compound & space group & theory & result \\
\hline
HgGe2S4 & I4/m & r2SCAN+rVV10 & electron density-of-states effective mass 0.50 mₑ; conduction-band effective DOS at 300 K 9e+18 cm⁻³; energy difference between the first and second conduction bands 2.14 eV; hole effective mass m$_{h}$* 1.4 mₑ; hole DOS effective mass 1.5 mₑ; valence-band effective DOS at 300 K 4.8e+19 cm⁻³ \\
Na$_{3}$Mn$_{3}$CrSe$_{8}$ & R$\bar{3}$m & DFT-HSE06 & calculated energy gap for one spin direction 2.49 eV \\
TlSnSe$_{3}$ & P$\bar{1}$ & r2SCAN+rVV10 & average partial charge on thallium by Bader partitioning 0.60 e; average partial charge on tin by Bader partitioning 1.31 e; average partial charge on selenium by Bader partitioning -0.64 e \\
TlFeAlF$_{6}$ & C2 & r2SCAN+U & d$_{NN}$(Al–F) 1.81 Å; d$_{NN}$(Fe–F) 2.07 Å; d$_{NN}$(Tl–F) 2.79 Å \\